[vdW-DF-C09] SnSi5 (P-3m1, no. 164), neutral missing silicon atom (V_Si) (site 1 of 5), 36-atom cell: density of states N(E) averaged over approximately EF ± 0.4 eV = 0.155 states/eV per atom
[r²SCAN+D3(BJ)] orthorhombic silicon diphosphide (Pbam, no. 55), 2D form, 2 layers: VBM depth below vacuum = 5.75 eV
[DFT-PBE] Cd2AsCl (P3m1, no. 156), (11-20) facet, 6.7 Å film: average nearest-neighbor distance = 2.593 Å, distance between the top and bottom atomic planes of the slab = 5.162 Å, separation of the closest pair of atoms = 2.540 Å
[DFT-PBEsol] TiRu2Al (P4/mmm): a-axis lattice constant = 3.019 Å, lattice constant c = 5.997 Å, calculated density = 8.413 g/cc, average nearest-neighbor distance = 2.605 Å, separation of the closest pair of atoms = 2.600 Å
[PET-OMat-S (machine-learned potential)] Al4NiCo3Mn4Si4 (P-43m, no. 215): formation energy from the elements = -0.45 eV atom⁻¹
[DFT-r2SCAN] AlFe4GeO8 (F-43m, no. 216) (remark: doubtful: it includes the strain energy of another functional's geometry): energy relative to the composition-weighted average of Fe2AlO4 and Fe2GeO4 in their Fd-3m forms = -7.820 meV per atom
[PW91] GST (Ge2Sb2Te5) (Cm, no. 8), (010) facet, 12.0 Å film (remark: doubtful: it includes the strain energy of another functional's geometry): surface formation energy = 0.07 J/m^2
[DFT (LDA)] NbTaC2 (P4/mmm, no. 123): energy relative to the composition-weighted average of TaC and NbC in their Fm-3m forms = -3.006 meV per atom